Calculated properties

Formula, Symmetry, System, Functional, Remark, ⁶³Cu anisotropic HFCC T with A∥ = A_iso + 2T [MHz]
α-quartz SiO2, P3_221, "Cu_Si defect, charge -1, spin 1, about C2 symmetry, nucleus: Cu with 4 O at 1.81 to 1.82 Å, part of the defect and with the most spin", DD-PBE0 on HSE06 geometries, "transition-metal guests' couplings missed their lab check; the orbital term is left out, and may be large", 51.3